First-principles data

* H_i defect in amorphous In-Ga-Zn oxide, cation ratio In:Ga:Zn = 2:3:1, H bound to Zn/Ga at 1.75/2.19 Å, q = 0, no O closer to H than the one at 2.02 Å: r²SCAN (remark: a learned potential made the glass) Bader charge of H -0.19 e
* C1 Si1 [P63mc], Ga dopant on the Si sublattice at the C core of the 90° Shockley partial on the basal plane, 4H polytype, Burgers vector 1/3⟨1-100⟩, line along ⟨11-20⟩, glide plane (0001), core structure: glide set, with the double-period reconstruction, one defect per 12.3 Å of line: r²SCAN (remark: this method missed its lab check in Si) dislocation binding energy of the defect with charge -1, positive if attractive 0.50 eV, dislocation binding energy of the defect with charge 0, positive if attractive 0.72 eV
* polar orthorhombic (space group No. 29) HfO2 co-substituted with La (12.5% of cation sites) and Ti (6.25% of cation sites) plus compensating O-site vacancies (3.12% of O sites), zero stress, one Hf26La4Ti2O62 special quasirandom structure (SQS): r2SCAN+rVV10 (remark: the polar phase is strongly distorted) mean BEC of La 4.32 e, mean BEC of Hf 5.20 e, mean BEC of Ti 4.88 e, mean BEC of O -2.62 e
* Ni_3 on Ru(0001)-(2×2)-O (0.25 ML, hcp sites), lowest-energy flat-lying configuration: r2SCAN+rVV10 (remark: the slab's magnetism may be an artefact) closest Ni···Ni contact within the cluster 2.34 Å, minimum distance to surface O atoms 1.92 Å, total Bader charge of the cluster 0.76 e, Hirshfeld-partitioned net spin moment on the supported cluster 2.1 μB, cluster/support interaction energy with the isolated cluster kept at its adsorbed geometry (positive for attraction) 7.79 eV
* 8-formula-unit CaTiO3 perovskite supercell with 3 La substituted for Ca and 3 Al for Ti, single stress-free SQS, space group P1, pseudocubic axes a ≤ b ≤ c, single-domain response at 0 K and constant strain: r2SCAN+rVV10 with PBEsol's Born charges and ε∞ (remark: this method missed its lab check; the perovskite cell's tilts and polarity may come from its cation order; the cell is polar, so this may be a frozen ferroelectric's response; r2SCAN+rVV10 overestimates undoped CaTiO3's permittivity) mean zero-frequency dielectric permittivity ε(0) 63.7, static dielectric constant ε0 in the a direction 71.2, static permittivity in the b direction 77.2, static dielectric tensor component εcc 42.8
* defect-free freestanding 1H-WSe2 monolayer with one He atom on it: RPBE-D3(0) on r2SCAN+rVV10 geometries (remark: r2SCAN+rVV10 missed its lab check on the few such cases measured) Ead at the equilibrium physisorption distance (negative means bound) -0.039 eV, energy of the local minimum inside the opening referenced to the gas-phase species 4.92 eV
* formation of dissolved [Ni(C4H2O4)(H2O)5] from [Ni(H2O)6]²⁺ and C4H2O4²⁻ in water with release of H2O, ligand, in any protonation state: maleate: LC-ωPBE-D3(BJ)/SMD//B3LYP-D4 with no outer waters (remark: the same calculation in ωB97M-V/SMD missed its lab check; the method's mean absolute error on like measurements is 8.8 log units) binding constant expressed as log10 K at 25 °C 12.0
* amorphous InGaZnO4 of low density (5.53 g/cm³), Ga atom (bonded to 4 O at 1.85 to 1.91 Å), defect-free, quenched sample 1: r²SCAN (remark: such values missed their lab check; a learned potential made the glass) C_Q(⁷¹Ga) 14.0 MHz, quadrupolar asymmetry parameter ηQ 0.60
* adsorbate-free Al(111), C atom (in C8H10O2Ru; bonded to 3 H and C; one of 2 alike) of the adsorbed product of the step Ru(dmbd)(CO)3 → Ru(dmbd)(CO)2* + CO* (dmbd = 2,3-dimethylbutadiene), adsorption density 0.91 nm⁻²: r2SCAN ΔSCF on r2SCAN+rVV10 geometries (remark: its lab check passed, but had no case like this; the product may have lower forms) EB(C 1s) (EF = 0, calibrated to one experimental line) 285.16 eV
* Al(CH3)2* → Al(CH3)* + CH3* on Mo(111): harmonic transition-state theory on RPBE//rev-vdW-DF2 log10 of the forward rate constant in s⁻¹ at 200 °C 7.7, log10 of the forward rate constant in s⁻¹ at 300 °C 8.5, log10 of the forward rate constant in s⁻¹ at 400 °C 9.1, lg(k_rev/s⁻¹) at 300 °C, site-normalised, unit coverages 8.3
* gas-phase dissociative electron attachment e⁻ + InMeF2 → InMeF + F⁻: ωB97M-V//ωB97X-D3(BJ) (remark: not checked against measurements) thermodynamic threshold energy at 0 K 1.46 eV
* amorphous indium gallium oxide with an atomic In:Ga ratio of 1:5, O atom (bonded to 1 In and 2 Ga; 2.39 Å from the defect) at interstitial H (charge -1; as a hydroxyl; nearest metals Ga at 2.4 Å, Ga at 2.4 Å, In at 2.5 Å, In at 2.6 Å and Ga at 3.0 Å): r²SCAN (remark: such values missed their lab check; a learned potential made the glass; metals trap two of the electrons, and in HSE06 such forms are almost never as stable as charge +1) ¹⁷O quadrupole coupling constant (C_Q) 6.44 MHz, quadrupolar asymmetry parameter ηQ 0.08
* CoSi2 [Fm-3m], randomly placed Co vacancies, 2.9 per 100 lattice sites, or 9% of the Co sites: GGA-PBEsol root-mean-square displacement of atoms from their ideal lattice positions 0.05 Å, largest principal strain against the perfect crystal at equal volume (in any cell, uncertain by up to 2 points) 0.3 %
* SiH3N(CH3)2* dissociation to SiH2N(CH3)2* + H* at the (110) surface of tungsten: r2SCAN+rVV10//rev-vdW-DF2 (remark: the same calculation in rev-vdW-DF2 missed its lab check; it probably has a faster way to split) ETS − EIS, with the adsorbed reactant as initial state 0.08 eV, ETS relative to the gas-phase reactant -3.69 eV
* OH-terminated amorphous SiO2 (4.1 OH nm⁻²), etch step (*O)2Si(OH)2 + HF(g) → (*O)SiF(OH)2 + *OH (HF breaking the Si-O back bond; once the site has reacted with 1 H2O), reaction site: Si, initial bonds to O: 1.61, 1.63, 1.63 and 1.63 Å, bond broken: 1.63 Å, cell area: 1.45 nm²: HSE06-D3(BJ)//r2SCAN+rVV10 with a CCSD(T) cluster correction (remark: not checked against measurements; one patch of a glass that a learned potential made; one site of one small amorphous model; the surface is metastable, as it has a lower form) binding energy of the reactant to the surface (negative if bound) -0.55 eV, E(product) − E(separated reactants) -0.33 eV
* gas-phase reaction Zr(MeCp)2Me(OMe) + HF → Zr(MeCp)2MeF + MeOH: CCSD(T)//PBE0-D3(BJ) (remark: not checked against measurements; the reactants first form a complex; the barrier from the reactants' complex may be much higher) one-step activation enthalpy at 298 K relative to the separated reactants -27.6 kJ mol⁻¹
* heavily In-doped 4H-SiC (P6_3mc) with 2.78% substitution on the C sublattice (1.3×10²¹ cm⁻³), periodic neutral impurity centers of 3m symmetry, hexagonal site with a first shell of 4 Si, pristine r2SCAN lattice vectors, non-SOC calculation: TASK on r2SCAN geometries (remark: not checked against measurements; another form is close in energy, and other methods may prefer it) hole–dopant scattering potential (rms matrix element × cell volume) for states 0.79 Å⁻¹ apart and 0.27 eV from the band edge 86 eV Å³
* zinc-blende SiGe, O_i–v_Ge pair, atomically ordered alloy, defect with charge q = 0: r²SCAN avg. Bader charge (2 Si sites, 1.9 Å from defect center) 1.07 e, avg. Bader charge (2 Si sites, 2.6 Å from defect center) 0.24 e, avg. Bader charge (4 Ge sites, 3.6 Å from defect center) -0.39 e, avg. Bader charge (4 Ge sites, 3.7 Å from defect center) -0.26 e, avg. Bader charge (2 Si sites, 4.2 Å from defect center) 0.36 e, Bader partial charge q on one germanium atom lying 4.4 Å from the defect center -0.36 e
* the gas-phase reaction Cu(hfac)(PMe3) → Cu(hfac) + PMe3, hfac: hexafluoroacetylacetonato: PBE0-D3(BJ) d(Cu-P) to the leaving ligand in the reactant 2.133 Å, total bond order to the leaving ligand (Wiberg-Mayer analysis) 0.56, relaxed stretching force constant of the bond being broken 171 N/m, atoms-in-molecules (AIM) charge on the leaving ligand in the reactant 0.26 e, non-ZPE-corrected dissociation energy to fragments in their unrelaxed geometries 225 kJ mol⁻¹
* (0001) face of AlN with NH2 on three quarters of the surface aluminum atoms and NH3 on the remainder, after MoO2Cl2 converts one N-H* site to N-MoO2Cl* with loss of HCl, H2 adsorbed, 1.00 nm² of surface per supercell: transition-state theory on HSE06-D3(BJ)//r2SCAN+rVV10 (remark: not checked against measurements; the polar slab has an unscreened field; the precursor's own reaction is doubtful; the reference surface relaxed to a lower form) Arrhenius activation energy of molecular desorption at 250 °C 0.02 eV, lg(k_des/s⁻¹), molecular desorption, T = 150 °C 12.4, lg(k_des/s⁻¹), molecular desorption, T = 250 °C 12.4, lg(k_des/s⁻¹), molecular desorption, T = 350 °C 12.4, lg(k_des/s⁻¹), molecular desorption, T = 450 °C 12.4
* surface-bound Al(N(CH3)2)F2 on IrAl (110), Al/Ir-terminated: rev-vdW-DF2 longest intra-adsorbate Al-F bond length 1.82 Å
* the gas-phase reaction HfCl → Hf + Cl: a collision-limit estimate on ωB97M-V//PBE0-D3(BJ) (remark: not checked against measurements; spin-orbit coupling is treated only roughly) log10 k∞ (s⁻¹), upper bound, 200 °C -37.1, log10 k∞ (s⁻¹), upper bound, 300 °C -28.0, log10 k∞ (s⁻¹), upper bound, 400 °C -21.7
* α-Al2O3, v_O–C_Al pair, charge +1, atom: Al with 5 O at 1.81 to 1.94 Å, 2.0 Å from the defect: r²SCAN Al Bader charge q (ground state) 2.48 e, Δq_Bader(Al) relative to the pristine bulk -0.03 e
* reaction Rh(CH3C(O)CC(CH3)O)(acac)* → Rh(acac)* + CH3C(O)CC(CH3)O* on Al/Rh-terminated RhAl(110), acac: acetylacetonate: r2SCAN+rVV10//rev-vdW-DF2 (remark: this method puts whole depositions too far uphill) reaction energy for separately adsorbed reactants and products -0.27 eV